Calculated properties

Ga2Al3As4Sb (Imm2, No. 44); PBEsol; formation energy: -0.31 eV/atom
LuPt3Ge (P4mm, No. 99); PBEsol; formation energy: -0.87 eV/atom
YInOTe2 (P4/nmm, No. 129), on the lattice of YInOSe2; r²SCAN; bulk modulus: 59 GPa
Fe2Ni9Pb (P4/mmm, No. 123), on the lattice of Fe2Ni9Ge; WC; net magnetic moment: 0.82 μB/atom
In2B3N4As (Imm2, No. 44); rev-vdW-DF2; volume: 11.6 Å³/atom
NbWZr2S8 (P3m1, No. 156); PBEsol+DMFT; largest lasting moment of a d shell in the paramagnet: 0.271 μB; largest instantaneous moment of a d shell: 1.696 μB; mass enhancement of the quasiparticles: 1.177
Y3TaO7 (Cmcm, No. 63); HSE06; theoretical band gap: 5.13 eV
Fe2Ni7 (P-62m, No. 189), +1.2% biaxial strain in the (10-10) plane; PET-OMat-S (machine-learned potential); volume: 11.2 Å³/atom
PtSbSe (Pmn2_1, No. 31); MS-PBEl; formation energy: -0.39 eV/atom
UFeS3 (Cmcm, No. 63); WC; density of states within about 0.2 eV of the Fermi level: 1.270 states/eV per atom; spin polarisation near the Fermi level: 89.73 %; largest spin moment on one atom: 1.713 μB
GaAl4N5 (I-4, No. 82), +3% uniaxial strain along [110]; PBEsol+D3(BJ); energy relative to the unstrained cell: 7.162 meV/atom; uniaxial stress, positive in tension: 7.323 GPa
dolomite-type MgCdC2O6 (R-3, No. 148); PBEsol; mean electron effective mass: 0.92 m_e